bare TiN(100), inhibitor layer of CF3COOH (bound by CF3COOH → C2O2F3* + ½ H2), 1.78 nm² cell by r2SCAN+rVV10 (remark: this method missed its lab check on layers' densities and losses) => incremental reaction energy per molecule from 0 to 0.6 molecules per nm² -2.78 eV, incremental reaction energy per molecule from 0.6 to 1.1 molecules per nm² -2.77 eV, incremental reaction energy per molecule from 1.1 to 1.7 molecules per nm² -2.64 eV, incremental reaction energy per molecule from 1.7 to 2.2 molecules per nm² -2.78 eV, incremental reaction energy per molecule from 2.2 to 3.4 molecules per nm² -2.66 eV, incremental reaction energy per molecule from 3.4 to 3.9 molecules per nm² -2.62 eV